Computed values

Formula; Symmetry; Case; Theory; Remark; Result
HfO2; Pca21; Al on Hf's site next to a vacancy of O, charge 0, spin 1/2, on the O site with 4 Hf at a mean 2.18 Å, about C1 symmetry, nucleus: Hf with 6 O at 2.03 to 2.21 Å, with the most spin; r²SCAN on HSE06 geometries; the electron may be partly the host's own; atomic spin population (Voronoi partitioning) 0.285 electrons
4H-silicon carbide; -; (C_Si + Mg_Si) complex, 4H polytype, charge 0, spin 1, on the hexagonal site of Si and the quasi-cubic site of Si, about C1 symmetry, nucleus: Si with 4 C at 1.82 to 1.89 Å, 1.86 Å from the atom with the most spin; PBEsol on HSE06 geometries; the ground state is unsure; atomic spin population (Voronoi partitioning) 0.017 electrons
zinc-blende gallium arsenide; -; (Ga_As + N_As) complex, charge +1, spin 1/2, about C1 symmetry, nucleus: As with 4 Ga at 2.44 to 2.46 Å, 4.06 Å from the atom with the most spin; r²SCAN on HSE06 geometries; -; atomic spin population (Voronoi partitioning) 0.036 electrons
wurtzite gallium nitride; -; (P_N + P_N) complex, charge +1, spin 1/2, about Cs symmetry, nucleus: Ga with 2 N at 1.87 Å and 2 P at 2.23 Å, 2.23 Å from the atom with the most spin; DD-PBE0 on HSE06 geometries; this charge is never the stable one; atomic spin population (Voronoi partitioning) 0.051 electrons
anatase TiO2; I41/amd; Y on Ti's site next to interstitial H, charge +1, spin 1/2, about Cs symmetry, nucleus: Y with 6 O at 2.14 to 2.34 Å, part of the defect, 2.34 Å from the atom with the most spin; DD-PBE0 on HSE06 geometries; a lower, rearranged state exists; atomic spin population (Voronoi partitioning) -0.001 electrons
w-aluminum nitride; -; (Ca_Al + Hf_Al) complex, charge +1, spin 1/2, about C1 symmetry, nucleus: Ca with 5 N at 2.16 to 2.76 Å, part of the defect, 2.19 Å from the atom with the most spin; r²SCAN on HSE06 geometries; -; atomic spin population (Voronoi partitioning) 0.047 electrons
α-alumina; R-3c, No. 167; (La_Al + H_i) complex, charge 0, spin 1/2, about C1 symmetry, nucleus: La with 9 O at 2.14 to 2.89 Å and 1 H at 2.82 Å, part of the defect, 2.82 Å from the atom with the most spin; DD-PBE0 on HSE06 geometries; this charge is never the stable one; atomic spin population (Voronoi partitioning) -0.003 electrons
sinoite (disilicon dinitride oxide); -; (N_O + N_O) complex, charge -1, spin 1/2, about Cs symmetry, nucleus: Si with 4 N at 1.70 to 1.73 Å, 1.7 Å from the atom with the most spin, mean of 2 alike; PBEsol on HSE06 geometries; this charge is never the stable one; atomic spin population (Voronoi partitioning) 0.003 electrons
HZO (HfZrO4); Pc, No. 7; (La_Hf + H_i) complex, polar orthorhombic phase, Hf and Zr in alternate (001) planes, charge -1, spin 1/2, about C1 symmetry, nucleus: Zr with 7 O at 2.03 to 2.30 Å, 3.53 Å from the atom with the most spin; HSE06; this charge is never the stable one; "atomic spin population (Voronoi partitioning) 0.007 electrons; atomic s spin population ρs (PAW sphere) 0.002 electrons; d-projected spin magnetization within the atom's PAW sphere 0.006 electrons"
diamond cubic Si; Fd-3m; Ga on Si's site next to interstitial Co, charge 0, spin 1, about C3v symmetry, nucleus: Co with 1 Ga at 2.43 Å and 9 Si at 2.45 to 2.76 Å, part of the defect and with the most spin; r²SCAN on HSE06 geometries; -; atomic spin population (Voronoi partitioning) 1.639 electrons
3C-gallium phosphide; -; (Si_Ga + V_Ga) complex, charge 0, spin 1, about Cs symmetry, nucleus: Ga with 4 P at 2.35 to 2.38 Å, 2.35 Å from the atom with the most spin, mean of 2 alike; r²SCAN on HSE06 geometries; -; atomic spin population (Voronoi partitioning) 0.008 electrons
α-quartz silica; -; Tc_Si, charge 0, spin 1/2, about C2 symmetry, nucleus: Si with 4 O at 1.60 to 1.62 Å, 3.16 Å from the atom with the most spin, mean of 2 alike; HSE06; the ground state is unsure; "atomic spin population (Voronoi partitioning) 0.004 electrons; atomic p spin population ρp (PAW sphere) 0.001 electrons; d-projected spin magnetization within the atom's PAW sphere 0.002 electrons"
carbon (C); Fd-3m, No. 227; (N_C + N_C) complex, charge +1, spin 1/2, about D3d symmetry, nucleus: C with 1 N at 1.48 Å and 3 C at 1.53 to 1.55 Å, 1.48 Å from the atom with the most spin, mean of 6 alike; r²SCAN on HSE06 geometries; -; atomic spin population (Voronoi partitioning) -0.006 electrons
c-indium oxide; -; Cd_In, charge 0, spin 1/2, on the In site with 6 O at a mean 2.19 Å, about C2 symmetry, nucleus: Cd with 6 O at 2.14 to 2.35 Å, part of the defect, 2.14 Å from the atom with the most spin; HSE06; -; "atomic spin population (Voronoi partitioning) 0.089 electrons; atomic s spin population ρs (PAW sphere) -0.026 electrons; atomic p spin population ρp (PAW sphere) -0.020 electrons; d-projected spin magnetization within the atom's PAW sphere 0.129 electrons; f-electron spin density integrated over the atomic PAW sphere 0.001 electrons"
zinc-blende indium phosphide; -; (O_P + S_P) complex, charge +1, spin 1/2, about Cs symmetry, nucleus: In with 4 P at 2.55 to 2.58 Å, 7.05 Å from the atom with the most spin, mean of 2 alike; DD-PBE0 on HSE06 geometries; this charge is never the stable one; atomic spin population (Voronoi partitioning) 0.007 electrons
diamond-cubic Ge; Fd-3m; N on Ge's site next to a vacancy of Ge, at the measured lattice, charge 0, spin 1/2, about Cs symmetry, nucleus: Ge with 3 Ge at 2.47 to 2.55 Å, 3.53 Å from the atom with the most spin, mean of 2 alike; DD-PBE0 on HSE06 geometries; "probably depends on the cell's size; sensitive to the k-mesh"; atomic spin population (Voronoi partitioning) 0.042 electrons
beta-gallium oxide; -; (Li_Ga + Ti_Ga) complex, charge +1, spin 1, on the Ga site with 4 O at a mean 1.84 Å and the Ga site with 6 O at a mean 2.00 Å, about C1 symmetry, nucleus: Ga with 4 O at 1.82 to 1.89 Å, 1.89 Å from the atom with the most spin; r²SCAN on HSE06 geometries; -; atomic spin population (Voronoi partitioning) -0.007 electrons
zinc-blende SiGe; -; Mn_Si, an ordered alloy, charge -2, spin 5/2, about Td symmetry, nucleus: Ge with 4 Si at 2.39 to 2.41 Å, 6.06 Å from the atom with the most spin, mean of 12 alike; r²SCAN on HSE06 geometries; a mean over unlike nuclei or directions; atomic spin population (Voronoi partitioning) 0.010 electrons
cubic Y2O3; Ia-3; F on O's site next to interstitial H, charge -1, spin 1/2, about C1 symmetry, nucleus: Y with 6 O at 2.25 to 2.38 Å, 3.75 Å from the atom with the most spin; r²SCAN on HSE06 geometries; -; atomic spin population (Voronoi partitioning) 0.125 electrons
HfSiO4; I41/amd; Si on Hf's site next to Ti on Hf's site, charge -1, spin 1/2, about Cs symmetry, nucleus: Si with 5 O at 1.69 to 1.94 Å and 1 Si at 2.55 Å, part of the defect, 3.31 Å from the atom with the most spin; DD-PBE0 on HSE06 geometries; -; atomic spin population (Voronoi partitioning) 0.002 electrons
hexagonal lanthanum oxide; P-3m1, No. 164; (Al_La + V_O) complex, charge -1, spin 1/2, on the O site with 4 La at a mean 2.39 Å, about Cs symmetry, nucleus: La with 7 O at 2.37 to 2.81 Å, 3.91 Å from the atom with the most spin; r²SCAN on HSE06 geometries; -; atomic spin population (Voronoi partitioning) 0.039 electrons
zirconium silicate (ZrSiO4); I4_1/amd, No. 141; V_O, charge +1, spin 1/2, about Cs symmetry, nucleus: Si with 3 O at 1.61 Å, with the most spin; r²SCAN on HSE06 geometries; this charge is never the stable one; atomic spin population (Voronoi partitioning) 0.519 electrons